First-principles data

Crystal  Space group  Case  Functional  Remark  Surface energy [J/m2]
La2CoRhO6  R-3  (11-20) surface, 5.6 Å film  PET-OMat-S (machine-learned potential)  -  0.94
(100)-oriented GdMn<sub>2</sub>Si<sub>2</sub> surface  I4/mmm  slab thickness = 7.7 Å  HSE03  doubtful: it includes the strain energy of another functional's geometry  1.65